DFT results

1. reaction ScCp3* → ScCp2* + (Cp)* on Al/Sc-terminated Al3Sc(111): harmonic transition-state theory on rev-vdW-DF2 (remark: this method missed its lab check on barriers; no saddle, as the path falls straight to the products) log10 of the forward rate constant in s⁻¹ at 200 °C 11.6, log10 of the forward rate constant in s⁻¹ at 300 °C 11.7, log10 of the forward rate constant in s⁻¹ at 400 °C 11.8, base-10 logarithm of the per-site reverse rate constant in s⁻¹ at 300 °C and unit coverages 3.6, log10 of the reaction probability per gas-surface collision at 300 °C 0.0
2. (110) facet of CsCl-type RuSi, Ru/Si-terminated, with adsorbed SiCl, A = 0.97 nm²: rev-vdW-DF2 (remark: at best metastable in rev-vdW-DF2) eΦ at an adsorbate coverage of 8.2 per nm² 5.03 eV, average Bader charge per adsorbate at a coverage of 8.2 nm⁻² 0.26 e
3. monoclinic HfO2, Cr interstitial defect: DD-RSH-CAM (remark: a lower state may be missing; this method missed its lab check) most positive stable charge 4 e, q_min (lowest stable charge state) -1 e
4. amorphous In-Ga-Zn oxide (In:Ga:Zn = 2:1:2), O atom (neighbours Ga at 1.95 Å (which has 4 O), Zn at 2.09 Å (4 O), In at 2.13 Å (5 O), In at 2.28 Å (6 O); 2.47 Å from the defect) at an O vacancy (charge +2; the missing O was bonded to 3 In; nearest metals In at 2.2 Å, In at 2.9 Å, In at 3.0 Å, Zn at 3.1 Å and Ga at 3.6 Å): r²SCAN with a full core hole (remark: such values missed their lab check; a learned potential made the glass) O K-edge NEXAFS onset shift referenced to the same atom without the defect -0.24 eV, defect-induced shift of the same atom's O K-edge absorption centroid -0.12 eV
5. diamond-cubic Ge (Fd-3m), C on Ge's site next to interstitial O, at the measured lattice, charge 0, atom: Ge with 1 O at 1.77 Å, 1 C at 2.05 Å and 2 Ge at 2.49 Å, 1.8 Å from the defect: r²SCAN ΔSCF (remark: such values missed their lab check; one k-point can split like atoms by about 0.3 eV) initial-state term of ΔEB(Ge 2p) (defective minus perfect crystal) 0.20 eV, final-state relaxation contribution to the Ge 2p BE shift from the perfect-lattice value 0.35 eV
6. bare Ru(0001), band of the in-plane vibration of H bonded to three Ru (the higher in wavenumber of 2 such; one mode per cell) at the reacting site after the step EtSH → SEt* + H* (EtSH dissociates at a bond to H), 1.0 nm² cell: r²SCAN+rVV10 (remark: not checked against measurements; the product may have lower forms) surface-normal component of the infrared intensity per cell 0.5 km/mol
7. gas-phase reaction CH3CH2SH + SiH(NH2)3 → H2 + Si(NH2)3(SCH2CH3), second reactant: a molecular model of a hydride on nitride; surface modeled: silicon nitride: transition-state theory with Eckart tunneling on ωB97M-V//ωB97X-D3(BJ) (remark: not checked against measurements) base-10 logarithm of the limiting high-pressure rate constant k∞ in cm³ molecule⁻¹ s⁻¹ at 100 °C -37.5, base-10 logarithm of the limiting high-pressure rate constant k∞ in cm³ molecule⁻¹ s⁻¹ at 200 °C -32.9, base-10 logarithm of the limiting high-pressure rate constant k∞ in cm³ molecule⁻¹ s⁻¹ at 300 °C -29.9, base-10 logarithm of the limiting high-pressure rate constant k∞ in cm³ molecule⁻¹ s⁻¹ at 400 °C -27.7
8. one Mo atom on free-standing monolayer h-BN with a single B vacancy, at 6% biaxial tension: r²SCAN+rVV10 (remark: not checked against measurements; leaving the opening costs more) penetration barrier through the sheet from the landing site 0.54 eV
9. amorphous InGaZnO_x (In/Ga/Zn molar ratio 1/2/1), Ga atom (bonded to 4 O; 3.39 Å from the defect) at an O vacancy (charge +2; the missing O was bonded to 2 Ga and 1 Zn; nearest metals Zn at 2.1 Å, Ga at 2.7 Å, Ga at 2.9 Å, Ga at 3.3 Å and Ga at 3.3 Å): LAK on r²SCAN geometries (remark: such values missed their lab check; a learned potential made the glass; includes a lasting rearrangement of the glass) nuclear quadrupole coupling constant C_Q of ⁷¹Ga 24.0 MHz
10. bond-breaking step O3* → O2* + O* on oxygen-precovered rhodium (111), 6.0 O nm⁻², A = 1.01 nm²: rev-vdW-DF2 (remark: not checked against measurements; an adsorbed state may be short-lived; it may split as it lands) reaction energy with each species adsorbed separately -2.07 eV
11. β-Si3N4(0001) with 6.0 NH2 and 6.0 NH per nm², band of the symmetric N-H stretch of NH2 bonded to Si (2 modes per cell) at the reacting site after the step N-H* + Hf(NMe2)4 → N-Hf(NMe2)3* + HNMe2, 1.5 nm² cell: rev-vdW-DF2 (remark: not checked against measurements; the product may have lower forms) surface-normal component of the infrared intensity per cell 9.0 km/mol
12. the third transition state in the aqueous cleavage of the Si-O bond of Si(OH)3-OSi(OSiH3)3 (a cluster model of SiO2) by HF, 3 further explicit waters, etchant at 1 mol/L, associative path; at this point: Si-O breaks and H transfer: ωB97M-V/SMD//B3LYP-D4 Si-O Wiberg bond order (bond to the leaving group) 0.38, net atomic charge of the silicon centre from intrinsic atomic orbitals 1.91 e, net atomic charge of the leaving O from IAO population analysis -0.92 e
13. amorphous InGaZnO4 with a low mass density of 4.75 g cm⁻³, O atom (bonded to 3 Ga and 1 Zn; 3.61 Å from the defect) at an O vacancy holding one H (charge +1; as H on metal; the missing O was bonded to 2 In and 1 Ga; nearest metals Ga at 1.8 Å, In at 2.3 Å, In at 2.4 Å, Ga at 3.3 Å and Zn at 3.4 Å): LAK on r²SCAN geometries (remark: such values missed their lab check; a learned potential made the glass) electric quadrupole coupling constant C_Q of the O-17 nucleus -1.71 MHz
14. Cu(111)/w-AlN(0001)/Cu(111) capacitor in short circuit, single-domain film of 8 cation layers, sharp interfaces, fcc Cu electrodes strained to the film lattice, layer 1 at the interface P points away from: r²SCAN+rVV10 (remark: not checked against measurements) out-of-plane polar off-centering of cations relative to anions in cation plane 1 0.57 Å, out-of-plane polar off-centering of cations relative to anions in cation plane 2 0.58 Å, out-of-plane polar off-centering of cations relative to anions in cation plane 3 0.58 Å, out-of-plane polar off-centering of cations relative to anions in cation plane 4 0.58 Å, out-of-plane polar off-centering of cations relative to anions in cation plane 5 0.58 Å, out-of-plane polar off-centering of cations relative to anions in cation plane 6 0.58 Å
15. K adsorbed on free-standing single-layer 2H-MoSe2: hybrid DFT (HSE06) (remark: depends on the cell's size; such values missed their lab check) (+/0) CTL above the VBM 1.55 eV, (+/0) CTL below the CBM 0.43 eV, ε(+1/0) vs. vacuum -4.18 eV
16. the aqueous cleavage of the Si-Ge bond of SiH(GeH3)F-GeH3 (a cluster model of SiGe) by HF2⁻, 3 further explicit waters, etchant at 1 mol/L, associative path: LC-ωPBE-D3(BJ)/SMD//B3LYP-D4 (remark: this method missed its lab check) ΔG(separated reactants → reactant complex) at 25 °C 25.7 kJ mol⁻¹, Gibbs free energy at 25 °C of adduct intermediate Int1 referenced to the infinitely separated reactants 20.4 kJ mol⁻¹, ΔG(separated reactants → Int2) at 25 °C, with the bond cleaved and a new substituent on the central atom 68.4 kJ mol⁻¹, Gibbs free energy of TS3 (Si–F bond formation with H transfer) relative to the separated reactants at 25 °C 69.0 kJ mol⁻¹, Gibbs free energy of intermediate 3 (bond cleaved, new group on the central atom) relative to the separated reactants at 25 °C 58.8 kJ mol⁻¹, ΔG_TS4 relative to the sum of the isolated reactants (transfer of 2 H, T = 25 °C) 56.6 kJ mol⁻¹